Al3PtCo4 (space group P4mm, tetragonal) / PBEsol / density of states within about 0.2 eV of the Fermi level 0.609 states/eV per atom / spin polarisation near the Fermi level -32.33 % / largest spin moment on one atom 1.756 μB
PtB (space group I4/mmm) / r2SCAN / density of states within about 0.2 eV of the Fermi level 0.091 states/eV per atom
InRh2Mn (space group P4/mmm, tetragonal), +2% biaxial strain in the (001) plane, other dimensions held / optB86b-vdW / density of states within about 0.2 eV of the Fermi level 0.741 states/eV per atom / mean Fermi velocity 2.300 10⁵ m/s / spin polarisation near the Fermi level 66.43 % / largest spin moment on one atom 3.619 μB / energy relative to the unstrained cell 13.28 meV/atom / mean in-plane stress, positive in tension 6.721 GPa
PbFeTi (space group P63/mmc, hexagonal) / PBEsol (remark: not the ground state) / density of states within about 0.2 eV of the Fermi level 1.246 states/eV per atom / spin polarisation near the Fermi level -44.28 %